Ga4P2AsSb [Pmm2] was studied in r2SCAN (remark: doubtful: it includes the strain energy of another functional's geometry), where its enthalpy of formation equals -0.38 eV per atom.